Compound	Space group	Method	Remark	Enthalpy of formation [eV/atom]
Al2GaBP4	Pmm2, orthorhombic	DFT (PBEsol)	-	-0.3
AlZr6SiC4	P-6m2, hexagonal	revPBE	-	-0.9
MgCaLi2AsPO8	P3, trigonal	DFT (PBEsol)	-	-2.4
Zn2Ag2AlAs	P4mm	PET-OMAD-S (machine-learned potential)	-	0.1
Al5GaSb6	P3m1, trigonal	PBE+D3(BJ)	doubtful: it includes the strain energy of another functional's geometry	-0.1
cubic MoPbO3	-	DFT (PBEsol)	-	-1.7
Ta2VN3	P-6	optB88-vdW	doubtful: it includes the strain energy of another functional's geometry	-1.5
In2Mg2O5	C2/m, monoclinic	RPBE+D3	doubtful: it includes the strain energy of another functional's geometry	-1.9
PtMoS4	P-6m2, hexagonal	DFT (PBE)	doubtful: it includes the strain energy of another functional's geometry	-0.3
InNbScC	P63mc, hexagonal	r2SCAN meta-GGA	-	-0.7
Co2Fe5	Fmmm, orthorhombic	MACE-MPA-0 (machine-learned potential)	-	0.0
AgCo2	P4/mmm, tetragonal	MACE-MPA-0 (machine-learned potential)	-	1.1
Cr2CuK3O8	P-3m1, trigonal	DFT (PBE)	-	-1.8
B3N2P	P-6m2, hexagonal	LAK	doubtful: it includes the strain energy of another functional's geometry	-0.1
ordered Hf0.25Zr0.375Ti0.375Si	Pmm2, orthorhombic	optB88-vdW	doubtful: it includes the strain energy of another functional's geometry	-0.4
Al2GaYN4	P3m1, trigonal	rSCAN	-	-1.2
Sn6SrN8	Imm2, orthorhombic	WC	doubtful: it includes the strain energy of another functional's geometry	0.1
WTiCP	R3m, rhombohedral	WC	doubtful: it includes the strain energy of another functional's geometry	-0.6
Cr3FeLi2O8	Cc, monoclinic	PBE+U	-	-2.1
SnPbSi6	R3m	RPBE	-	0.2
MoVSi4	Cmmm, orthorhombic	r2SCAN meta-GGA	-	-0.4
PbGeSi4N8	Pm	r2SCAN meta-GGA	-	-0.6
BaHg2SnO5	P3m1	r2SCAN+D3(BJ)	-	-1.1
MnVB4	Pmmm, orthorhombic	r2SCAN meta-GGA	doubtful: it includes the strain energy of another functional's geometry	-0.5